Computed values

At the r²SCAN level, WZn2AgO6 (space group P1) shows a bulk elastic modulus of 96 GPa. At the r2SCAN+rVV10 level, CrPd2Te6 (space group C2/m) shows a formation energy per atom of -0.31 eV atom⁻¹. At the r²SCAN level, YRhZn4 (space group F-43m) shows a valence-band separation E_v1 − E_v2 of 1.56 eV. At the r2SCAN+U level, CsK2Mn3P4O14Cl (space group P2/c) shows a minimum P–O interatomic distance of 1.50 Å, a minimum Mn–O interatomic distance of 2.06 Å, a minimum Mn–Cl interatomic distance of 2.68 Å, a minimum K–O interatomic distance of 2.70 Å and a minimum Cs–O interatomic distance of 3.20 Å. According to r²SCAN, Cs3VO8C (space group Cm) has a theoretical minimum direct band gap of 2.75 eV. At the r²SCAN level, Sn3Pd2IrMg3 (space group P-62m) shows an Ir 5d partial density of states at the Fermi level per eV per Ir atom of 0.32, a Pd 4d partial density of states at the Fermi level per eV per Pd atom of 0.22, a Sn 5s partial density of states at the Fermi level per eV per Sn atom of 0.10 and a Sn 5p partial density of states at the Fermi level per eV per Sn atom of 0.44. At the r2SCAN+rVV10 level, AcGaCs2I6 (space group C2/m) shows an occupation n_5p per Cs atom of 6.0, an occupied Cs 5p band center relative to the valence band maximum of -8.11 eV, an occupation n_4s per Ga atom of 1.9, an occupied Ga 4s band center relative to the valence band maximum of -3.28 eV, an occupation n_4p per Ga atom of 1.1 and an occupation n_6d per Ac atom of 1.8. At the r²SCAN level, Mg2PdPt (space group I4/mmm) shows a DOS(E_F) (with SOC) of 0.23 per eV per atom.